Calculated properties

At the transition-state theory on r²SCAN+rVV10 level, the reaction O-H* + O-GaMe2* → (O)2GaMe* + CH4 (later ligand exchange; following O-H* + GaMe3 → O-GaMe2* + CH4; the grafted Ga is bonded to one O and one OH of the surface) on amorphous SiO$_2$ with an areal OH density of 4.1 groups/nm² (cell cross-section 1.45 nm² parallel to the surface) (remark: this method missed its lab check on barriers; one patch of a glass that a learned potential made) shows a log₁₀ of the first-order rate constant for barrier crossing at 100 °C, in s⁻¹ of -2.5, a log₁₀ of the first-order rate constant for barrier crossing at 200 °C, in s⁻¹ of 0.8, a log₁₀ of the first-order rate constant for barrier crossing at 300 °C, in s⁻¹ of 2.9 and a log₁₀ of the first-order rate constant for barrier crossing at 400 °C, in s⁻¹ of 4.4.

According to ωB97X-D3(BJ), gaseous GeMe(NH2)3⁺ (doublet, cation of: triamino(methyl)germane) has a zero-point vibrational energy (ZPVE) of 3.079 eV.

At the r²SCAN+rVV10 level, one Pd atom on free-standing monolayer h-BN with a single B vacancy whose 3 rim atoms are replaced by O (adatom binding site, substrate supercell of 71 atoms) shows a highest occupied level relative to vacuum on the atom side of -4.68 eV and a LUMO energy referenced to vacuum at the atom-bearing face of -2.42 eV.

At the r²SCAN-D4/SMD//B3LYP-D4 level, aqueous Hf–N bond cleavage by H$_2$O$_2$ (O–O bond intact) in the Hf(OH)$_3$-NH$_2$ cluster model of an oxidized hafnium nitride surface (3 additional explicit waters, etchant concentration 1 mol/L, via initial coordination of the entering group to the metal) (remark: this method missed its lab check; the change with temperature is unreliable; the metal has fewer neighbors than in many solids, so may react far more easily than its film; the metal may hold too few waters; ωB97M-V's barriers on metals are below measured ones) shows a decadic logarithm of the Eyring–Polanyi rate per bond in s⁻¹ at 80 °C with etchant at 1 mol dm⁻³ of 5.3.

According to ωB97M-V/SMD//B3LYP-D4, the first transition state in the aqueous cleavage of the Ga-Sb bond of GaCl2(H2O)-SbH2 (a cluster model of GaSb) by acid hydrolysis with H3O⁺ (3 further explicit waters, etchant at 1 mol/L, hydrolysis; at this point: 2 H transfers) has a WBI(Ga–Sb_leaving) of 0.86, an IAO atomic charge at the Ga centre of 0.76 e and a charge of the departing Sb atom in the intrinsic atomic orbital basis of 0.53 e.

At the RPA@PBEsol//r²SCAN+rVV10 level, RuCp2 adsorbed on amorphous Al2O3 with 7.2 OH per nm² (coverage 0.90 per nm², intact) (remark: not checked against measurements; one small patch, and a learned potential made the glass; the surface is metastable, as it has a lower form) shows a binding energy to the surface (negative if bound) of -0.57 eV.

According to ωB97M-V/C-PCM//B3LYP-D4, the aqueous cleavage of the Si-O bond of Si(OH)2F-OSiH3 (a cluster model of SiO2) by OH⁻ (no further explicit waters, etchant at 1 mol/L, associative path) (remark: this method missed its lab check; with so few waters the separated reactants lie too high, so the etchant seems too reactive) has a Gibbs free energy barrier at 25 °C (largest rise from the reactants or any preceding minimum) of 49.0 kJ mol⁻¹ and a decadic logarithm of the Eyring–Polanyi rate per bond in s⁻¹ at 25 °C with etchant at 1 mol dm⁻³ of 4.2.

At the r²SCAN+rVV10 level, rutile-structured TiO$_2$ with 2 aluminum substituted for titanium and 1 missing oxygen atom per 12 formula units (stress-free P1 structure, single quasirandom configuration, undistorted rutile axes chosen so that a ≤ b) (remark: not checked against measurements; undoped rutile TiO2 comes out much too soft; includes local shifts around the defects) shows a site-averaged Ti polar displacement δ$_a$ of 0.016 Å, an average polar shift of Ti in the b direction of 0.016 Å and a c component of the average Ti polar displacement of 0.029 Å.

At the DFT (r2SCAN) level, YMoC$_2$ (Pnma, No. 62) (geometry optimized at the r²SCAN level, axis convention b < a < c) shows a v$_F$ (Fermi-surface average) of 4.39 ×10⁵ m/s.

According to hybrid DFT (HSE06), a vacancy of Te beside a vacancy of Te across the layer in free-standing monolayer 2H-MoTe2 (remark: the defect holds the carrier little better than the perfect sheet does; such values missed their lab check) has an ε(-/2-) − E$_v$ of 1.83 eV, an E$_c$ − ε(-/2-) of -0.26 eV and a (-1/-2) charge transition level relative to the vacuum level of -3.39 eV.

At the DFT (r2SCAN) level, a Ga atom (with a share of the trapped electrons; neighbours O at 1.94, 1.96, 2.00 and 2.28 Å; nearest metal Ga at 2.54 Å; 1.53 Å from the defect) at an O vacancy (charge 0; the missing O was bonded to 3 Ga; nearest metals Ga at 1.5 Å, Ga at 1.7 Å, Ga at 2.0 Å, Ga at 2.8 Å and Ga at 3.1 Å) in amorphous Ga$_2$O$_3$ (remark: such values missed their lab check; a learned potential made the glass) shows a ⁷¹Ga quadrupole coupling constant (C_Q) of -24.1 MHz and an asymmetry parameter of the nuclear quadrupole interaction of 0.28.

At the r²SCAN with semicore states level, a Zn atom (bonded to 4 O at 1.90 to 2.04 Å) in amorphous oxide with a metal composition of In:Ga:Zn = 4:2:3 (no defects, quench #5) (remark: such values missed their lab check; a learned potential made the glass) shows a nuclear quadrupole coupling constant C_Q of ⁶⁷Zn of 23.6 MHz.

According to transition-state theory on rev-vdW-DF2//r²SCAN+rVV10, the reaction C2H3O* + H2 → C2H4O + H* at a full inhibitor layer of acetic acid (bound by AcOH → C2H3O* + O* + ½ H2; 3.9 per nm²) on bare Mo(110) (1.54 nm² cell, gas at 10 Pa) (remark: r2SCAN+rVV10 missed its lab check on layers' densities and losses) has an Arrhenius activation energy for reaction from the adsorbed state (250 °C) of 0.30 eV, a lg(k/s⁻¹) for the reaction starting from the adsorbed state, 250 °C of 6.5, a log k$_b$ (base 10, backward reaction, s⁻¹) at 250 °C of 8.7, an E$_A$ (Arrhenius) for volatile product desorption at 250 °C of 1.21 eV, a log10(k$_{des}$/s⁻¹) of the gaseous product at 250 °C of 7.1 and a base-10 logarithm of the reactive sticking coefficient, 250 °C of -7.7.

At the rev-vdW-DF2 level, substitutional Mo at a site 3.9 Å below the Pd(100) surface shows a vertical offset of Mo above the highest atoms of the clean substrate of -3.87 Å, an off-centre displacement of the molybdenum atom of 0.01 Å, a distance from the molybdenum atom to its nearest palladium neighbor of 2.71 Å, a Bader effective charge of Mo of 1.07 e and a largest atomic displacement in the host lattice of 0.05 Å.

According to LDA on r²SCAN+rVV10 geometries, an Al_Zr–V_O pair at the 180° domain wall lying in the (010) plane of the polar o-phase (Pca2₁) of ZrO$_2$ (Pbca-type wall reversing the tetragonal pattern but keeping polar-layer registry, q = +1 complex involving a 3-coordinate O site, at (0, 0, 0) and (0.25, -0.25, -0.25) in the paraelectric parent cell, one per 54 Å² of wall, switching path with O going through the cation plane) (remark: not checked against measurements; the defect partly reverses its neighbours; a lower path may be missing; a well on the path isn't counted; uncorrected for its images' field, which can attract the wall) has an overall migration barrier of the domain wall past the defect in the easier direction of 1.146 eV and a highest overall energy barrier for domain-wall motion past the defect in the harder direction of 1.615 eV.

At the ωB97X-D3(BJ) level, gaseous TaCl5(SMe2)⁺ (doublet, in loosely held pieces, cation of: pentachloro(dimethyl sulfide)tantalum) (remark: DFT may falsely share the charge between the ion's pieces) shows a zero-point vibrational energy (ZPVE) of 2.284 eV.